First-principles data

orthorhombic silver antimony sulfide (AgSbS₂) [Pmmm, No. 47], +0.8% equibiaxial strain in (001) by PBE => density of states within about 0.2 eV of the Fermi level 0.535 states/eV per atom, mean Fermi velocity 5.288 10⁵ m/s
hexagonal CdIn₂GeO₆ [P-6m2, No. 187] by PBE => density of states within about 0.2 eV of the Fermi level 0.083 states/eV per atom
tetragonal TaSF₂ [P4/mmm, No. 123], -1% equibiaxial strain in (001) by PBEsol => density of states within about 0.2 eV of the Fermi level 0.423 states/eV per atom, mean Fermi velocity 5.383 10⁵ m/s, energy relative to the unstrained cell 3.938 meV/atom, mean in-plane stress, positive in tension -3.148 GPa
trigonal RuCoNiSi₆ [P3m1, No. 156] by r²SCAN+rVV10 => density of states within about 0.2 eV of the Fermi level 0.311 states/eV per atom